compound; symmetry; system; functional; γ_surf [J/m²]
CrCo; P4/mmm; (110) surface, 6.9 Å slab; MEAM (force field); 1.90